Simulation summary

At the HSE level, LiBiF4 [I41/a] shows a theoretical bandgap of 6.27 eV. At the HSE level, Ca₃CdO₄ [Cmmm, orthorhombic] shows a theoretical bandgap of 4.19 eV. According to r2SCANh, Sm₂PdO₄ [P2₁/c, monoclinic] (remark: 4f levels left out) has a theoretical bandgap of 1.27 eV. At the HSE level, KLiS [P4/nmm, tetragonal] shows a theoretical bandgap of 4.26 eV.